{"compound": "AlBIn2P2Sb2", "space_group": "P1", "method": "HSE06", "computed VBM–CBM gap [eV]": 0.95}
{"compound": "barium rhodium arsenide (BaRh2As2)", "space_group": "I4/mmm", "system": "in the unit cell of BaRh2P2", "method": "LDA (VWN)", "computed VBM–CBM gap [eV]": 0.00}